compound  space group  case  theory  remark  result
amorphous In-Ga-Zn oxide (In:Ga:Zn = 2:3:1)  -  O atom (neighbours Ga at 1.87 Å (which has 4 O), In at 2.15 Å (5 O), In at 2.18 Å (6 O); 2.6 Å from the defect) at an O vacancy (charge +2; the missing O was bonded to 1 In and 2 Ga; nearest metals Ga at 2.2 Å, In at 2.3 Å, Ga at 2.4 Å, Ga at 3.4 Å and Zn at 3.5 Å)  LAK ΔSCF on r2SCAN geometries  not checked against measurements; a learned potential made the glass; without the cell's charged background, about 0.2 eV higher per unit of positive charge  O 1s chemical shift in binding energy, referenced to the average of all O sites in the defect-free film 0.05 eV
Cu in place of one Si atom in the top plane of the Si-terminated NbSi2(10-12) surface  -  -  rev-vdW-DF2  metastable, as the impurity lies lower away from the site  height of the copper atom over the uppermost atoms of the pristine surface 0.07 Å; Cu displacement from the ideal lattice site 0.15 Å; d_min(Cu–Si) 2.55 Å; d_min(Cu–Nb) 2.64 Å; q_Bader(Cu) -0.31 e; largest atomic displacement in the host lattice 0.09 Å
amorphous AlN  -  reaction Al-N + NH3 → Al-NH2 + H-N of one molecule with one Al-N bond, at one 2.06 Å bond picked for a low transition state, with the attacked Al bonded to 5 N, and the leaving N to 4 Al at angles of 99°, 116° and 137° to the bond  rev-vdW-DF2 on r2SCAN+rVV10 geometries  barely checked against measurements; a learned potential made the glass; other bonds change too; probably about 0.2 eV too low, to judge by coupled cluster on molecules; the search is unsure in glasses with a metal; includes the molecule's move from another atom, where it may react more easily; next to no barrier is left with zero-point energy  transition-state energy above the molecule's lowest state beside the bond 0.05 eV
α-cristobalite SiO2(101) with 4.9 single silanols per nm²  -  recoil ejection of H from the surface, outermost H coordinated to 1 O of the surface, kicked straight out along the normal, lateral cell area 1.63 nm², 0 K  r2SCAN molecular dynamics  not checked against measurements  outward kinetic energy of the emitted hydrogen atom far from the surface, estimated for a recoil of 7.426 eV 0.22 eV; outward kinetic energy of the emitted hydrogen atom far from the surface, estimated for a recoil of 8.095 eV 1.13 eV
reaction HCl* → Cl* + H* on Si/Ti-terminated C54-TiSi2(131) (axes a < b < c)  -  -  RPBE//rev-vdW-DF2  probably too high; no saddle, as the path falls straight to the products; a reactant or product has no intact minimum  maximum energy along the proposed reaction path, relative to the gas-phase reactant -0.31 eV
adlayer of IrCp on Ir(211)  -  1.82 nm² of surface per periodic cell  r2SCAN+rVV10//rev-vdW-DF2  not checked against measurements; a forced packing, past saturation  average formation energy per adsorbed species at 4.9 per square nanometre, referred to solid iridium and the gases CH4 and H2 5.82 eV
B2 adsorbed on Ru(0001)  -  -  rev-vdW-DF2  -  Bader charge on the adsorbate (net) -0.15 e; ΔWF on adsorption, 1.02 nm² per adsorbate 0.09 eV; highest adsorbate normal-mode frequency (harmonic approximation) 882 cm⁻¹
gaseous AlMe(OSiMe3)⁻  -  singlet, anion of: methyl(trimethylsiloxo)aluminium  ωB97X-D3(BJ)  -  aluminum–carbon distance (centre to ligand) 2.056 Å; interatomic distance d(Al-O) 1.795 Å; C–Al–O angle 100 °
polar orthorhombic (Pca21) HfO2 with Ba on 3.12% of the cation sites and compensating vacancies on 1.56% of the O sites  -  clamped to the polar phase's (111) plane at +1% biaxial strain, in its own lowest orientation, one quasi-random Hf31BaO63 cell  r2SCAN+rVV10  -  volume per cation site 33.80 Å³; in-plane film stress, averaged over the two in-plane directions (tensile > 0) 3.4 GPa
hydrogen interstitial in a-In2O3  -  N = 180 atoms, sample 1, EF − E_CBM = 0, with respect to ½H2  HSE06  a learned potential made the glass; not checked against measurements  lowest defect formation energy over all sites, charge state +1 -1.60 eV; defect formation energy at the lowest-energy site (q = -1, only the hydride counted for q = -1) 1.36 eV
anatase-based superlattice with TiO2 and GeO2 layers parallel to the (001) plane  -  alternating 2 and 2 cation layers, stress-free, space group P21/m, axes of the ideal anatase cell with a ≤ b  r2SCAN+rVV10  not checked against measurements  a-axis lattice constant 3.694 Å; lattice constant b 3.735 Å; c 9.471 Å; volume per formula unit 32.66 Å³; largest deviation of α, β or γ from 90° 0.2 °
β-Si3N4  P63/m  Ge on N's site, charge +2, spin 1/2, on the N site with 3 Si at a mean 1.73 Å, about C1 symmetry  PBEsol on HSE06 geometries  this charge is never the stable one  total germanium spin population 0.30 electrons; total nitrogen spin population 0.47 electrons; total silicon spin population 0.23 electrons